Sc3ZrC2Sb2 (space group P3m1) by r2SCAN meta-GGA → occupation n_3d per Sc atom 1.8, occupation n_4d per Zr atom 2.9, occupation n_2p per C atom 3.5, centre of gravity of the occupied C 2p states with respect to the Fermi energy -2.62 eV, occupation n_5s per Sb atom 1.7, centre of gravity of the occupied Sb 5s states with respect to the Fermi energy -9.85 eV
Fe3Te4O12 (space group P21/c) by r²SCAN+U → occupation n_3d per Fe atom 5.8, occupied Fe 3d band center relative to the valence band maximum -5.63 eV, occupation n_5s per Te atom 1.4, occupied Te 5s band center relative to the valence band maximum -9.29 eV, occupation n_5p per Te atom 1.9, occupied Te 5p band center relative to the valence band maximum -5.54 eV
cesium lead neptunium oxide CsPbNpO6 (space group Imma) by r2SCAN meta-GGA → occupation n_5p per Cs atom 6.0, occupied Cs 5p band center relative to the valence band maximum -6.51 eV, occupation n_6s per Pb atom 1.0, occupied Pb 6s band center relative to the valence band maximum -6.83 eV, occupation n_6p per Pb atom 0.8, occupied Pb 6p band center relative to the valence band maximum -3.43 eV
Al4Mn13Sb2Si2O28 (space group C2/m) by r²SCAN+U → occupation n_5p per Sb atom 1.1, occupied Sb 5p band center relative to the valence band maximum -6.08 eV, occupation n_3p per Si atom 0.9, occupied Si 3p band center relative to the valence band maximum -5.91 eV, occupation n_2p per O atom 5.2, occupied O 2p band center relative to the valence band maximum -4.18 eV
Al3CuIrCoHf3 (space group P-6) by r2SCAN meta-GGA → occupation n_3d per Cu atom 9.7, centre of gravity of the occupied Cu 3d states with respect to the Fermi energy -4.28 eV, occupation n_3p per Al atom 2.4, centre of gravity of the occupied Al 3p states with respect to the Fermi energy -3.39 eV
MoNi4Pt3 (space group I4/mmm) by r2SCAN meta-GGA → occupation n_4d per Mo atom 5.3, centre of gravity of the occupied Mo 4d states with respect to the Fermi energy -3.48 eV, occupation n_3d per Ni atom 8.8, centre of gravity of the occupied Ni 3d states with respect to the Fermi energy -2.06 eV, occupation n_5d per Pt atom 9.0, centre of gravity of the occupied Pt 5d states with respect to the Fermi energy -3.93 eV
Sn2PbGeBr8 (space group P2/m) by r²SCAN+rVV10 → occupation n_4s per Ge atom 2.0, occupied Ge 4s band center relative to the valence band maximum -6.86 eV, occupation n_4p per Ge atom 1.6, occupation n_4p per Br atom 5.3, occupied Br 4p band center relative to the valence band maximum -2.77 eV
YbRh6As4 (space group P-6m2) by r2SCAN meta-GGA → occupation n_5d per Yb atom 2.0, occupation n_4f per Yb atom 13.7, centre of gravity of the occupied Yb 4f states with respect to the Fermi energy -0.31 eV, occupation n_4d per Rh atom 8.2, centre of gravity of the occupied Rh 4d states with respect to the Fermi energy -2.94 eV, occupation n_4s per As atom 1.5